Simulation summary

## orthorhombic Mg-Ir-In compound Mg2Ir2In (space group #71), iridium-193 Mössbauer spectra
r²SCAN results
Ir isomer shift δ (vs. Ir metal): 0.88 mm/s

## orthorhombic cesium sodium lithium bromide (CsNaLiBr3) (space group #63)
HSE results
theoretical lowest direct bandgap: 5.77 eV
theoretical electronic band gap E_g with SOC included: 5.59 eV
theoretical minimum vertical band gap in the presence of SOC: 5.59 eV

## orthorhombic V-Mn-Ga compound V2Mn3Ga3 (space group #71)
r²SCAN results
real part of the dielectric function at 633 nm: 10
ε″(633 nm): 25

## orthorhombic Ti-Fe-Co-Ni compound TiFeCoNi (space group #47)
r²SCAN results
closest Fe–Co contact distance: 2.53 Å
closest Ti–Ni contact distance: 2.53 Å

## rhombohedral ytterbium neptunium oxide (Yb6NpO12) (space group #148)
r²SCAN results
magnitude of m_s(Yb) with SOC: 0.84 Bohr magnetons
magnitude of m_s(Np) with SOC: 0.93 Bohr magnetons
total m_s (with SOC): 4.57 μB per formula unit

## monoclinic As3BiP2Sc6 (space group #12)
r²SCAN results
ρ × λ (worst axis): 54.8 ×10⁻¹⁶ Ω m²

## cubic Ti-Fe-Ir-Ga compound TiFeIrGa (space group #216)
r²SCAN results
G: 120 GPa
Young's modulus: 301 GPa
Poisson's ratio: 0.25
density: 11.4 g/cm³
inverse volume compressibility: 201 GPa
universal anisotropy index A^U: 0.10

## monoclinic potassium protactinium chloride (K3PaCl7) (space group #8)
r2SCAN+rVV10 results
energy offset ΔE to the next same-spin valence band: 2.15 eV
energy offset to the valence-band maximum of the other spin channel: 2.16 eV